Simulation summary

PBEsol gives the band of the rock of CH3 bonded to Hf (the higher in wavenumber of 2 such; one mode per cell) at the reacting site after the step O-H* + Hf(MeCp)2Me(OMe) → O-Hf(MeCp)2Me* + MeOH on low-cristobalite SiO2(101) (single-silanol coverage: 4.9 nm⁻²) (computational cell 1.6 nm² in area) (remark: such values missed their lab check in r2SCAN+rVV10; the product may have lower forms) a wave number (harmonic) of 740 cm^-1.